Computed values

We ran r2SCAN ΔSCF on HSE06 geometries on an As atom (bonded to 1 H at 1.51 Å and 3 Ga at 2.44 to 2.52 Å; 1.3 Å into the GaAs from the interface) in a stack of HfO2 on (110)-oriented GaAs (remark: atoms' shifts narrowly missed their lab check; one small model of the interface) and found that its As 3d CLS vs. mean BE inside GaAs is 0.64 eV.